First-principles data

[G0W0@r2SCAN (with r2SCAN's spin-orbit coupling added)] ZnInSbTe (R3m): calculated Eg^dir (G0W0+SOC) = 0.87 eV, calculated minimum direct gap minus fundamental gap from G0W0 with spin-orbit coupling = 0.00 eV
[Boltzmann equation in r2SCAN] ilmenite-type zinc metagermanate: relative coherence contribution to the lattice thermal conductivity at 300 K (BTE, r2SCAN) = 3.87 %, max/min LTC anisotropy at 300 K (DFT-r2SCAN + BTE) = 1.49, r2SCAN phonon thermal conductivity κph in the direction of poorest heat conduction at 300 K = 7.20 W m⁻¹ K⁻¹, mean relative spectral width of the phonon modes at 300 K from Boltzmann transport theory at the r²SCAN level = 1.80 %, average lattice thermal conductivity at 300 K from the Boltzmann transport equation with r2SCAN = 9.49 W m⁻¹ K⁻¹
[PBEsol] Y4CON2 (R-3m): heat of formation = -1.80 eV per atom
[r2SCAN] AlB2 (P6/mmm): shear elastic modulus = 125 GPa, elastic modulus (E) = 309 GPa [experiment: Young's modulus 412 GPa]
[PBEsol] beta-gallia, temperature: 300: κL in the highest-conductivity direction (BTE, PBEsol, 300 K) = 21.22 W m⁻¹ K⁻¹, average κL at 300 K without isotope scattering (PBEsol, phonon BTE) = 16.54 W m⁻¹ K⁻¹, PBEsol-BTE ratio of four-phonon to total scattering for heat-transporting modes at T = 300 K = 5.0 %, mean free path at which the normalised cumulative κph reaches 0.5 at 300 K in PBEsol BTE calculations = 66.9 nm, phonon thermal conductivity in the a direction at 300 K from the BTE with PBEsol force constants = 12.08 W m⁻¹ K⁻¹, b-axis lattice thermal conductivity κ_lat at 300 K (PBEsol, phonon BTE) = 21.22 W m⁻¹ K⁻¹ [experiment: thermal conductivity 21 W/(m K) (β)]
[r2SCAN+rVV10] K3BaPr4CuSeS8 (Pmm2) (remark: 4f levels left out): calculated electronic band gap = 0.20 eV
[Boltzmann transport at a constant relaxation time (r2SCAN's bands fitted to HSE06's, with spin-orbit coupling)] CuSbTeSe (R3m), temperature: 300, bands: hse06, doping: 20: CRTA Seebeck coefficient α at a p-type carrier density of 10²⁰ cm⁻³ and 300 K = 195 μV/K, p-type conductivity mass at 300 K and a doping level of 10²⁰ cm⁻³ = 0.85 m₀, Nv*K* for holes (p = 10²⁰ cm⁻³, T = 300 K) = 3.6, (S²σ)_max for hole doping (CRTA, τ = 10 fs, T = 300 K) = 25.5 μW/(cm K²), maximum p-type power factor along the best axis at 300 K (τ = 10 fs) = 29.2 μW/(cm K²), ratio of the maximum p-type power factor along the best axis to the worst-axis power factor at the same carrier concentration and 300 K = 1.2
[r2SCAN] MoB2O6 (C2), (100) surface: surface energy σ = 0.19 J/m^2
[r2SCAN+U] Ba10HgPtV6O24 (P-3): D_calc = 5.37 g/cc, formation energy with respect to competing phases = 38 meV/atom
[r2SCANh] GaSiAs (P212121): calculated minimum direct band gap = 1.25 eV, D_calc = 4.82 g/cc
[r2SCAN+rVV10] Zn4Sb2Te3 (P21212): D_calc = 5.54 g/cc, formation energy with respect to competing phases = 35 meV/atom, cohesive energy = 2.54 eV per atom
[HSE06] CdBe5Se6 (P21): heat of formation = -0.86 eV per atom
[r2SCAN] CuAu-I-type MnPd: shear elastic modulus = 74 GPa, elastic modulus (E) = 188 GPa
[r2SCAN] Nb5SiBi2 (I4/mcm): magnetic moment per atom = 0.00 μB per atom
[r2SCAN] Tl2Sn2TeS4 (C2/c): ε∞ (r2SCAN) = 8.13
[r2SCAN+rVV10] Rb2LiSbF6 (Fm-3m), (111) slab: surface energy σ = 0.30 J/m^2
[r2SCAN] Tl2Pb (P-3m1): heat of formation = -0.01 eV per atom
[HSE06] RuSi7 (R-3): calculated electronic band gap = 0.37 eV
[r2SCAN+rVV10] BiHfSbO4S (P21/c): bulk modulus B = 99 GPa
[r2SCAN] Sr2Ti3O8 (Cmm2): shear elastic modulus = 86 GPa, elastic modulus (E) = 215 GPa
[r2SCAN] Sc6Fe17Ga6As (Fm-3m): D_calc = 6.45 g/cc, formation energy with respect to competing phases = 107 meV/atom, cohesive energy = 4.36 eV per atom, N(EF) = 0.75 per eV per atom
[r2SCAN+rVV10] PtHg2 (P-3m1), (11-21) surface (remark: perhaps lowered by a distortion): surface energy σ = 0.44 J/m^2
[G0W0@r2SCAN (with r2SCAN's spin-orbit coupling added)] HfTaONSe2 (P21): calculated Eg^dir (G0W0+SOC) = 2.62 eV, calculated minimum direct gap minus fundamental gap from G0W0 with spin-orbit coupling = 0.37 eV
[PBE0] BiAsO3 (R3c): magnetic moment per atom = 0.00 μB per atom
[r2SCAN] YGe5 (Cmmm): magnetic moment per atom = 0.00 μB per atom
[r2SCAN] stannite Cu2ZnSiTe4: shear elastic modulus = 28 GPa, elastic modulus (E) = 72 GPa
[HSE06] PbSn2Po2Te (I4/mmm): calculated minimum direct band gap = 0.08 eV
[AMSET (r2SCAN's bands fitted to HSE06's, with spin-orbit coupling)] pyrite-type germanium oxide, temperature: 300, bands: hse06, carriers: electrons, doping: 19: thermoelectric power from AMSET for 10¹⁹ electrons/cm³ at 300 K = -94 μV/K, (S²σ)_max (n-type, T = 300 K, AMSET) = 5.0 μW/(cm K²), maximum n-type power factor along the best axis at 300 K (AMSET) = 5.0 μW/(cm K²), n-type power factor anisotropy at 300 K (AMSET, best-axis peak over worst-axis value at the same doping) = 1.0, maximum n-type thermoelectric figure of merit at 300 K for an assumed κL = 0.14
[r2SCAN+DMFT at 600 K with J = 0.2 eV] NaCaLa2Rh4O12 (Pm), j: 0.2, double counting: following, bands: r2scan, kelvin: 600: relative change in resistivity for a tenfold reduction in the assumed scattering rate = 43 %, paramagnetic DMFT electronic thermal conductivity at 600 K = 2.7 W m⁻¹ K⁻¹
[r2SCAN] W12O32N (Amm2): calculated electronic band gap = 0.00 eV
[r2SCAN+rVV10] LaMgSb2 (Pbcm), (102) slab: surface energy σ = 0.73 J/m^2
[r2SCAN+rVV10] RaHfSe3 (C2/m): bulk modulus B = 41 GPa